Formula  Space group  Case  Functional  Remark  Result
Nb (niobium)  Im-3m  F in an interstitial site at the mixed dislocation with b = (1/2)⟨111⟩ and a 71° angle between line and Burgers vector, Burgers vector 1/2⟨111⟩, line along ⟨111⟩, glide plane (110), one defect per 8.5 Å of line  PBEsol  -  distance between F and its closest neighboring atom in the bulk 2.08 Å; q_Löwdin(F), bulk -0.33 e
diffusion of the pair of substitutional W and a vacancy on Ni sites along the Σ5 (310)[001] symmetric tilt grain boundary in CsCl-type NiAl  -  -  PBEsol  not checked against measurements  defect segregation energy with respect to bulk NiAl (negative = bound) -1.20 eV
short-circuited Pt/o-Hf0.5Zr0.5O2/Pt heterostructure (polar Pca2_1 phase, all layers (111)-oriented)  -  6 cation planes thick, ordered alloy, fcc Pt strained to fit the film, abrupt single-domain model, polarization counted from cubic fluorite, with 1/2 O removed and 1/2 N added for each outermost cation at its top interface  TASK on r2SCAN+rVV10 geometries  not checked against measurements; an electrode reconstructed  Φ_Bn(P↑) − Φ_Bn(P↓), averaged over both interfaces 0.11 eV
the reaction RhCl(PF3)2* → Rh(PF3)2* + Cl* on Rh(211) precovered with 11.2 B per nm²  -  1.78 nm² cell  r2SCAN+rVV10//rev-vdW-DF2  the same calculation in rev-vdW-DF2 missed its lab check on clean surfaces' barriers; the surface itself rearranges; a bond is so stretched that an adsorbate may be little more than its pieces; it may split as it lands; only an estimate, as no saddle converged; the slab's lower magnetic state isn't used  intrinsic activation energy of the surface step, from the adsorbed reactant 0.23 eV
non-polar orthorhombic (Pbcn) HfO2 with N on 3.12% of the anion sites and F on 3.12% of the anion sites  -  stress-free, Hf32O60N2F2 cell  r2SCAN+rVV10  -  volume per cation 36.44 Å3
amorphous Ga-Zn oxide (Ga:Zn = 1:5)  -  O atom (bonded to 1 Ga and 3 Zn; 3.85 Å from the defect) at interstitial H (charge +1; as a hydroxyl; nearest metals Zn at 2.5 Å, Zn at 2.5 Å, Zn at 2.6 Å, Zn at 2.8 Å and Zn at 2.9 Å)  LAK on r2SCAN geometries  such values missed their lab check; a learned potential made the glass; includes a lasting rearrangement of the glass; the sign means little, as η is near 1  ¹⁷O quadrupolar coupling constant C_Q 2.94 MHz
interstitial F at the coincidence interface of tetragonal MoSi2(110) with TiN(001)  -  most stable interstitial site, one solute atom per 1.06 nm², matched at 6:12 surface cells, rotated by 1.7°, TiN strained by 2.7% and -3.8%  r2SCAN  not checked against measurements; an idealized interface, with no sites tried inside the TiN  solute segregation energy from a bulk interstitial position in MoSi2 (negative for binding) -4.02 eV
the reaction SiH4* → SiH3* + H* on Si-terminated PtSi(011) (axes b < a < c) precovered with 6.3 Cl per nm²  -  1.58 nm² cell  RPBE//rev-vdW-DF2  the surface itself rearranges  reverse activation barrier from the separately adsorbed products 0.51 eV; transition-state energy referenced to the vapor-phase reactant 1.08 eV
diffusion of the interstitial B along the (011) twin boundary in MnP-type NiSi  -  -  r2SCAN  not checked against measurements  activation energy for migration along [100] 1.03 eV; activation energy for migration along [01-1] 0.56 eV; migration barrier along the easiest direction, referenced to bulk -0.39 eV; migration barrier in the easiest direction minus the bulk's, plus the segregation energy -0.89 eV
CuAu-ordered Ga0.5Al0.5As  P-4m2  substitutional K impurity at the Ga site (K_Ga), an ordered alloy  HSE06  a charge may not be stable  (1-/0) CTL above the VBM 0.82 eV; (1-/0) CTL below the CBM 1.03 eV; (2-/1-) CTL above the VBM 0.92 eV; (2-/1-) CTL below the CBM 0.93 eV
fluorinated (-111) face of monoclinic-phase HfO2 carrying 18.3 fluorine atoms per square nanometer  -  surface F atom (bonded to Hf; 0.5 Å below the adsorbate-free surface's top heavy atom) beside intact adsorbed HNMe2, coverage 0.76 per nm²  HSE06 ΔSCF on r2SCAN+rVV10 geometries  its lab check passed, but had no case like this; the surface is metastable, as it has a lower form; a bond of the surface opens  F 1s core-level binding energy (CLBE, from the surface's pre-adsorption vacuum level, aligned to one measured peak) 691.15 eV
rhombohedral lanthanum aluminate  -  Si-N pair (Si_Al–N_O), charge +4, C1 symmetry, local vibrational mode: the 4th highest of 5 found about its light atoms  r2SCAN  -  angle between the c axis and the displacement of the defect N atom 18 °